compound, symmetry, case, method, remark, result
monoclinic HfO2, P21/c, "N on O's site, on the O site with 3 Hf neighbours at a mean 2.08 Å, net spin 1 μB at charge 0 and 0 μB at charge -1, in a metastable form at charge -1", DD-r2SCAN, one charge is never the lowest (negative U); such values missed their lab check, "relaxation energy (charge 0, from the geometry of charge -1) 1.22 eV; Huang Rhys factor (charge 0, from the geometry of charge -1) 34; effective phonon energy (charge 0, along the 0/-1 configuration coordinate) 31 meV; relaxation energy (charge -1, from the geometry of charge 0) 1.22 eV; Huang Rhys factor (charge -1, from the geometry of charge 0) 33; effective phonon energy (charge -1, along the 0/-1 configuration coordinate) 32 meV"
β-Si₃N₄, "P6₃/m, No. 176", "N monovacancy (V_N), N site with 3 Si ligands, mean bond length 1.74 Å, net spin moment 1 μB when the charge is 0 and 0 μB when it is -1, metastable geometry at charge 0", DFT-HSE06, such values missed their lab check, "relaxation energy (charge 0, from the geometry of charge -1) 0.99 eV; Huang Rhys factor (charge 0, from the geometry of charge -1) 18; effective phonon energy (charge 0, along the 0/-1 configuration coordinate) 48 meV; relaxation energy (charge -1, from the geometry of charge 0) 1.01 eV; Huang Rhys factor (charge -1, from the geometry of charge 0) 17; effective phonon energy (charge -1, along the 0/-1 configuration coordinate) 54 meV"
low quartz (SiO₂), -, "As–vacancy defect pair (As_Si–V_O), total spin moment of 1 μB in the +2 charge state and 0 μB in the +1 charge state, with a metastable structure in the +1 charge state", DFT-r2SCAN, it has rearranged away from the named sites; an unsure charge correction; from an extrapolated curve; such values missed their lab check, "relaxation energy (charge +2, from the geometry of charge +1) 1.02 eV; Huang Rhys factor (charge +2, from the geometry of charge +1) 26"
zincblende InP, -, "substitutional Si impurity at the P site (Si_P), total magnetic moment 1 μB for q = 0 and 0 μB for q = -1", DFT-r2SCAN, depends on the cell's size; such values missed their lab check, "relaxation energy (charge 0, from the geometry of charge -1) 0.05 eV; Huang Rhys factor (charge 0, from the geometry of charge -1) 2.4; effective phonon energy (charge 0, along the 0/-1 configuration coordinate) 12 meV; relaxation energy (charge -1, from the geometry of charge 0) 0.06 eV; Huang Rhys factor (charge -1, from the geometry of charge 0) 2.8; effective phonon energy (charge -1, along the 0/-1 configuration coordinate) 16 meV"
hexagonal GaN, -, "substitutional W impurity at the Ga site (W_Ga), total magnetic moment 1 μB for q = +2 and 2 μB for q = +1", DFT-r2SCAN, such values missed their lab check, "relaxation energy (charge +2, from the geometry of charge +1) 0.58 eV; Huang Rhys factor (charge +2, from the geometry of charge +1) 10; effective phonon energy (charge +2, along the +2/+1 configuration coordinate) 51 meV; relaxation energy (charge +1, from the geometry of charge +2) 0.57 eV; Huang Rhys factor (charge +1, from the geometry of charge +2) 10; effective phonon energy (charge +1, along the +2/+1 configuration coordinate) 49 meV"
4H-SiC, P63mc, "vacancy of Si next to a vacancy of Si, on the hexagonal site of Si and the quasi-cubic site of Si, net spin 6 μB at charge -2 and 5 μB at charge -3, in a metastable form at charge -2 and -3", HISS, the same atoms are lower as another defect; the pair isn't bound at some charges; such values missed their lab check, "relaxation energy (charge -2, from the geometry of charge -3) 0.39 eV; Huang Rhys factor (charge -2, from the geometry of charge -3) 5.7; effective phonon energy (charge -2, along the -2/-3 configuration coordinate) 61 meV; relaxation energy (charge -3, from the geometry of charge -2) 0.42 eV; Huang Rhys factor (charge -3, from the geometry of charge -2) 5.6; effective phonon energy (charge -3, along the -2/-3 configuration coordinate) 68 meV"
zinc-blende GaAs, F-43m, "vacancy of Ga, net spin 2 μB at charge -1 and 1 μB at charge -2", DFT-r2SCAN, such values missed their lab check, "relaxation energy (charge -1, from the geometry of charge -2) 0.08 eV; Huang Rhys factor (charge -1, from the geometry of charge -2) 6.6; effective phonon energy (charge -1, along the -1/-2 configuration coordinate) 11 meV; relaxation energy (charge -2, from the geometry of charge -1) 0.10 eV; Huang Rhys factor (charge -2, from the geometry of charge -1) 7.1; effective phonon energy (charge -2, along the -1/-2 configuration coordinate) 13 meV"
monoclinic ZrO₂, -, "substitutional Re impurity at the Zr site (Re_Zr), total magnetic moment 1 μB for q = +2 and 2 μB for q = +1", HISS, such values missed their lab check, "relaxation energy (charge +2, from the geometry of charge +1) 1.05 eV; Huang Rhys factor (charge +2, from the geometry of charge +1) 20; effective phonon energy (charge +2, along the +2/+1 configuration coordinate) 45 meV; relaxation energy (charge +1, from the geometry of charge +2) 1.12 eV; Huang Rhys factor (charge +1, from the geometry of charge +2) 23; effective phonon energy (charge +1, along the +2/+1 configuration coordinate) 43 meV"
c-Si, -, "N–vacancy defect pair (N_Si–V_Si), total magnetic moment 1 μB for q = 0 and 0 μB for q = -1", DFT-HSE06, the spin is unsure; such values missed their lab check, "relaxation energy (charge 0, from the geometry of charge -1) 0.28 eV; Huang Rhys factor (charge 0, from the geometry of charge -1) 17; effective phonon energy (charge 0, along the 0/-1 configuration coordinate) 16 meV; relaxation energy (charge -1, from the geometry of charge 0) 0.26 eV; Huang Rhys factor (charge -1, from the geometry of charge 0) 16; effective phonon energy (charge -1, along the 0/-1 configuration coordinate) 16 meV"
InGaZnO4, P2/m, "Tc on Ga's site, with its cations ordered, net spin 3 μB at charge +1 and 4 μB at charge 0", HISS, such values missed their lab check, "relaxation energy (charge +1, from the geometry of charge 0) 1.51 eV; Huang Rhys factor (charge +1, from the geometry of charge 0) 36; effective phonon energy (charge +1, along the +1/0 configuration coordinate) 38 meV; relaxation energy (charge 0, from the geometry of charge +1) 1.51 eV; Huang Rhys factor (charge 0, from the geometry of charge +1) 42; effective phonon energy (charge 0, along the +1/0 configuration coordinate) 33 meV"
wurtzite AlN, P63mc, "Ru on Al's site, net spin 0 μB at charge +1 and 1 μB at charge 0", HISS, such values missed their lab check, "relaxation energy (charge +1, from the geometry of charge 0) 0.85 eV; Huang Rhys factor (charge +1, from the geometry of charge 0) 13; effective phonon energy (charge +1, along the +1/0 configuration coordinate) 60 meV; relaxation energy (charge 0, from the geometry of charge +1) 0.87 eV; Huang Rhys factor (charge 0, from the geometry of charge +1) 13; effective phonon energy (charge 0, along the +1/0 configuration coordinate) 59 meV"
monoclinic Ga₂O₃, -, "Ga monovacancy (V_Ga), Ga site with 4 O ligands, mean bond length 1.84 Å, net spin moment 1 μB when the charge is -2 and 0 μB when it is -3, metastable geometry at charge -2", DFT-r2SCAN, one charge is never the lowest (negative U); such values missed their lab check, "relaxation energy (charge -2, from the geometry of charge -3) 0.47 eV; Huang Rhys factor (charge -2, from the geometry of charge -3) 11; effective phonon energy (charge -2, along the -2/-3 configuration coordinate) 25 meV; relaxation energy (charge -3, from the geometry of charge -2) 0.92 eV; Huang Rhys factor (charge -3, from the geometry of charge -2) 21; effective phonon energy (charge -3, along the -2/-3 configuration coordinate) 36 meV"